DFT results

Task: estimate the PBEsol on HSE06 geometries result for the Va_N–Si_N center in β-Si3N4 in P63/m (charge -3, spin 1/2, on the N site with 3 Si at a mean 1.74 Å and the N site with 3 Si at a mean 1.74 Å, about C1 symmetry, nucleus: N with 3 Si at 1.71 to 1.86 Å, 1.86 Å from the atom with the most spin).
Answer: ¹⁴N isotropic hyperfine coupling constant 48.8 MHz, ¹⁴N dipolar HFCC A_dip (A∥ = A_iso + 2A_dip) 2.26 MHz, ¹⁴N quadrupole coupling constant e²qQ/h -2.04 MHz and atomic spin population (Voronoi partitioning) 0.069 electrons

Task: estimate the DD-PBE0 on HSE06 geometries result for Sb on N's site in wurtzite GaN in P63mc (charge +2, spin 1, about C1 symmetry, nucleus: N with 4 Ga at 1.91 to 1.98 Å, 3.16 Å from the atom with the most spin) (remark: the ground state is unsure).
Answer: ¹⁴N isotropic hyperfine coupling constant 6.05 MHz, ¹⁴N dipolar HFCC A_dip (A∥ = A_iso + 2A_dip) 2.76 MHz, ¹⁴N quadrupole coupling constant e²qQ/h 0.68 MHz and atomic spin population (Voronoi partitioning) 0.105 electrons

Task: estimate the HSE06 hybrid DFT result for the Va_O–B_Si center in Si2N2O in Cmc21 (charge 0, spin 1/2, about C1 symmetry, nucleus: N with 3 Si at 1.71 to 1.74 Å, 1.74 Å from the atom with the most spin).
Answer: ¹⁴N isotropic hyperfine coupling constant 30.7 MHz, ¹⁴N dipolar HFCC A_dip (A∥ = A_iso + 2A_dip) 3.30 MHz, ¹⁴N quadrupole coupling constant e²qQ/h -2.23 MHz, nuclear quadrupole coupling asymmetry η 0.17, atomic spin population (Voronoi partitioning) 0.068 electrons and s-orbital spin population in the atom's PAW sphere 0.010 electrons

Q: What does DD-PBE0 on HSE06 geometries give for As_Al in AlN (charge +1, spin 1/2, about Cs symmetry, nucleus: N with 1 As at 1.92 Å and 3 Al at 1.93 to 1.95 Å, 3.19 Å from the atom with the most spin) (remark: this charge is never the stable one)?
A: The ¹⁴N isotropic hyperfine coupling constant is 31.1 MHz, the ¹⁴N dipolar HFCC A_dip (A∥ = A_iso + 2A_dip) is 4.23 MHz, the ¹⁴N quadrupole coupling constant e²qQ/h is 2.62 MHz and the atomic spin population (Voronoi partitioning) is 0.080 electrons.

Task: estimate the HSE06 hybrid DFT result for N_O in alpha-Al2O3 in R-3c (charge +2, spin 1/2, about C1 symmetry, nucleus: N with 1 O at 1.44 Å and 3 Al at 1.96 to 2.11 Å, part of the defect and with the most spin).
Answer: ¹⁴N isotropic hyperfine coupling constant 31.1 MHz, ¹⁴N dipolar HFCC A_dip (A∥ = A_iso + 2A_dip) 39.4 MHz, ¹⁴N quadrupole coupling constant e²qQ/h -7.69 MHz, nuclear quadrupole coupling asymmetry η 0.54, atomic spin population (Voronoi partitioning) 0.730 electrons and s-orbital spin population in the atom's PAW sphere 0.021 electrons

Q: What does DD-PBE0 on HSE06 geometries give for a vacancy of N in h-BN in P63/mmc (at the measured lattice, charge 0, spin 1/2, about Cs symmetry, nucleus: N with 3 B at 1.44 to 1.46 Å, 1.44 Å from the atom with the most spin, mean of 2 alike)?
A: The ¹⁴N isotropic hyperfine coupling constant is 5.37 MHz, the ¹⁴N dipolar HFCC A_dip (A∥ = A_iso + 2A_dip) is 0.85 MHz, the ¹⁴N quadrupole coupling constant e²qQ/h is 0.59 MHz and the atomic spin population (Voronoi partitioning) is 0.010 electrons.

Q: What does r2SCAN on HSE06 geometries give for N on O's site next to N on O's site in beta-Ga2O3 in C2/m (charge -1, spin 1/2, on the O site with 3 Ga at a mean 1.87 Å and the O site with 3 Ga at a mean 1.87 Å, about C2h symmetry, nucleus: N with 3 Ga at 1.85 to 1.90 Å, part of the defect and with the most spin, mean of 2 alike) (remark: this charge is never the stable one; in a test radical the isotropic part was over 25% off the all-electron value)?
A: The ¹⁴N isotropic hyperfine coupling constant is 62.1 MHz and the ¹⁴N dipolar HFCC A_dip (A∥ = A_iso + 2A_dip) is 24.3 MHz.